Calculated properties

4H-SiC (P63mc), Sr on Si's site, 4H polytype, quasi-cubic (k) Si site, charge -2, no free-carrier scattering, 1e20 defects/cm³ by r²SCAN + T-matrix and Boltzmann transport (remark: this method missed its lab check on dopants that give free carriers; the defect's scattering is probably a little low; may not be converged in the phonon mesh) -> lattice thermal conductivity perpendicular to the c axis at 300 K 150 W/(m K), lattice thermal conductivity along the c axis at 300 K 129 W/(m K)